Calculated properties

Crystal & Functional & Remark & C-N bond length in the transition state (breaking bond) [Å] & ν‡ (magnitude of the imaginary frequency, fixed slab) [cm-1] & net Bader charge of the adsorbate at the transition state [e] & Zero-point energy correction to the forward activation energy [eV] \\
\hline
the reaction CHNH* → CH* + NH* on Si-terminated NbSi2(10-12) & rev-vdW-DF2 & - & 2.10 & 460 & -2.06 & -0.10 \\
the reaction CH3CH(CH3)NC(CH3)N* → CH3CH(CH3)NCCH3* + N* on Al-terminated θ-CuAl2(001) & rev-vdW-DF2 & - & 1.87 & 263 & -3.01 & -0.08 \\
the reaction HCN* → CH* + N* on N-terminated ε-TaN(10-11) & rev-vdW-DF2 & the barrier may be too low, as DFT didn't follow the whole path & 2.31 & 266 & -2.02 & -0.07 \\
fragmentation of adsorbed CH2NH into CH2 and NH adspecies on Si-terminated NiSi2(111) & rev-vdW-DF2 & - & 2.26 & 182 & -1.69 & -0.10 \\
CH3NC(CH2)NCH3* decomposition to CH3NCCH2* + CH3N* on an Si-terminated IrSi(011) slab with axes labelled so that b < a < c & rev-vdW-DF2 & - & 2.22 & 201 & -1.62 & -0.10 \\
bond scission of adsorbed CH3N that gives CH3* and N* on iridium (111) & rev-vdW-DF2 & - & 1.91 & 553 & -0.54 & -0.10 \\
the reaction CH3N* → CH3* + N* on Rh(111) & rev-vdW-DF2 & - & 1.93 & 523 & -0.52 & -0.10 \\
splitting of CH3NH* into CH3* and NH* on the (010) face of NiSi terminated by nickel and silicon (b the shortest axis, c the longest) & rev-vdW-DF2 & - & 2.10 & 540 & -1.19 & -0.16 \\
CH2NH2* → CH2* + NH2* on Al/Ni-terminated NiAl(110) & rev-vdW-DF2 & - & 2.31 & 372 & -1.08 & -0.16 \\
scission of surface-bound CH3NH into surface-bound CH3 and NH on Ru(10-11) & rev-vdW-DF2 & - & 1.94 & 575 & -0.46 & -0.12 \\
the reaction CHNH2* → NH2* + CH* on Al-terminated Al3Ti(110) & rev-vdW-DF2 & - & 2.08 & 395 & -1.80 & -0.11 \\
HCN(ads) → CH(ads) + N(ads) on CoAl(110) with mixed Al/Co termination & rev-vdW-DF2 & - & 1.96 & 388 & -2.11 & -0.07 \\
reaction CN* → C* + N* on Si-terminated PtSi(011) (axes b < a < c) & rev-vdW-DF2 & the surface itself rearranges; a much lower path may exist & 2.12 & 204 & -3.00 & -0.05 \\
scission of surface-bound CHNH into surface-bound CH and NH on W(110) & rev-vdW-DF2 & - & 1.91 & 435 & -1.41 & -0.07 \\
the reaction CH3N* → CH3* + N* on Mo/N-terminated β-Mo2N(001) & rev-vdW-DF2 & - & 1.96 & 616 & -1.14 & -0.10 \\
CH2NH* → CH2* + NH* on Hf/N-terminated HfN(100) & rev-vdW-DF2 & the program warned about an electronic state & 2.35 & 244 & -1.45 & -0.08 \\
CHNH2* → NH2* + CH* on the Si-terminated (10-11) surface of hexagonal MoSi2 & rev-vdW-DF2 & - & 2.16 & 373 & -1.42 & -0.11 \\
the reaction CH3C(CH)NCCH2* → CH3CCH* + CH2CN* on Si-terminated CoSi2(111) & rev-vdW-DF2 & - & 1.98 & 294 & -2.92 & -0.08 \\